First-principles data

With r2SCAN ΔSCF, we obtain for an In atom (with a share of the trapped electrons; neighbours O at 2.07, 2.18, 2.20, 2.37 and 2.37 Å; nearest metal In at 2.83 Å; 2.79 Å from the defect) at interstitial H (charge -1; as a hydroxyl; nearest metals Zn at 2.5 Å, Zn at 2.6 Å, In at 2.8 Å, Ga at 2.9 Å and Zn at 3.1 Å) in a-InGaZnO4 (low density, 5.24 g/cc) (remark: not checked against measurements; a learned potential made the glass; the structure isn't a minimum in HSE06; metals trap two of the electrons, and in HSE06 such forms are almost never as stable as charge +1; without the cell's charged background, about 0.2 eV higher per unit of positive charge) a XPS chemical shift ΔEb of the In 3d level relative to its mean in the defect-free film of -0.40 eV.